{"formula": "uncovered (111) face of CoSi2 with a terminal silicon–cobalt–silicon trilayer", "case": "surface Co atom (bonded to 7 Si, and to Si of the adsorbate; 0.4 Å below the adsorbate-free surface's top heavy atom) beside reacted SiBr4 (split into Br2Si (on Co and Si) and 2 × Br (on Co and Si)), adsorbate coverage of 0.91 per nm²", "xc": "PBEsol ΔSCF on r2SCAN+rVV10 geometries", "remark": "its lab check passed, but had no case like this; other products may be lower", "core-level Co 2p3/2 binding-energy shift (relative to the substrate's own line) [eV]": 0.07}
{"formula": "adsorbate-free Co (0001) facet", "case": "surface Co atom (bonded to 9 Co, and to Cl and W of the adsorbate; level with the adsorbate-free surface's top heavy atom; one of 3 alike) beside the adsorbed product of the step WCl5 → WCl4* + Cl*, adsorbate coverage of 1.19 per nm²", "xc": "RPBE ΔSCF on r2SCAN+rVV10 geometries", "remark": "its lab check passed, but had no case like this; the program warned about the relaxation's electronic state; the product may have lower forms; about the mean of a spin-split line", "core-level Co 2p3/2 binding-energy shift (relative to the substrate's own line) [eV]": -0.12}
{"formula": "clean Ge(100)-p(2×2) with buckled dimers", "case": "Co atom (bonded to 5 C and Co) of intact adsorbed dicobalt hexacarbonyl tert-butylacetylene, adsorbate coverage of 0.78 per nm²", "xc": "PBEsol ΔSCF on r2SCAN+rVV10 geometries", "remark": "not checked against measurements; partly dissociated, with a bond stretched by over 18%; less sure for a transition metal in a compound", "core-level Co 2p3/2 binding-energy shift (relative to Co bonded to 5 C and Co in gaseous CCTBA) [eV]": -1.48}